DFT results

cubic RbKHgTe (rubidium potassium mercury telluride) (space group F$\bar{4}$3m, cubic) by DFT-r2SCAN => formation energy -0.91 eV per atom
orthorhombic ScAl$_{3}$N$_{4}$ (scandium aluminum nitride) (space group Amm2, orthorhombic), ε_[010] = -1.6%, uniaxial by DFT-PBEsol => theoretical energy band gap 2.81 eV
trigonal MgZn$_{3}$Se$_{2}$Te$_{2}$ (space group P3m1, trigonal), under 8 GPa pressure by DFT-HSE06 => theoretical minimum direct band gap 1.985 eV
MgV2O6 (space group C2/m), at 16 GPa by DFT-PBEsol => theoretical minimum direct band gap 2.490 eV
orthorhombic KAu$_{2}$PSe$_{4}$ (space group I222, orthorhombic) by DFT-PBEsol => lowest optical phonon frequency at Γ (imaginary shown as negative) 15.49 cm-1
orthorhombic ScPtZn intermetallic (space group Cmcm, orthorhombic) by vdW-DF2 => average volume per atom 18.6 Å^3/atom
TlCdSbCl6 (space group P312) by DFT-PBEsol => static relative permittivity 14.6
tetragonal NbPd$_{6}$Ga intermetallic (space group P4/mmm, tetragonal) by DFT-r2SCAN => formation energy -0.50 eV per atom
Ti3Fe2Ni (space group P4/mmm) by HISS => theoretical energy band gap 0.00 eV
2H-ZnS, ε_[11$\bar{2}$0] = -1.6%, uniaxial by PET-OMAD-S (machine-learned potential) => energy relative to the unstrained structure 1.524 meV per atom, uniaxial tensile stress (negative in compression) -1.592 GPa
orthorhombic GeCu$_{2}$O$_{4}$ (space group Fddd, orthorhombic), biaxial ε$_{∥}$ = +2%, (110) plane by HISS (remark: without LO-TO splitting) => highest Γ-point phonon frequency 845 cm-1
rhombohedral MgCd$_{5}$ZnTe$_{7}$ (magnesium cadmium zinc telluride) (space group R3m, rhombohedral) by PBEsol+D3 => hole effective mass (harmonic mean over directions) 0.204 m₀
tetragonal KrH$_{2}$ (space group P4$_{2}$/mnm, tetragonal) by G0W0+BSE => exciton binding energy (lowest direct state) 3.205 eV, energy of the lowest optically active exciton 10.15 eV, n(589 nm) with excitonic effects 1.301
As4Se4Br3Cl (space group Cm) by r2SCAN+D3(BJ) => average volume per atom 25.4 Å^3/atom
orthorhombic Y$_{2}$Ag$_{2}$Te (yttrium silver telluride) (space group Amm2, orthorhombic) by DFT-r2SCAN => theoretical energy band gap 0.00 eV
tetragonal Ti$_{2}$Pt intermetallic (space group I4/mmm, tetragonal) by r2SCAN+rVV10 => formation energy -0.77 eV per atom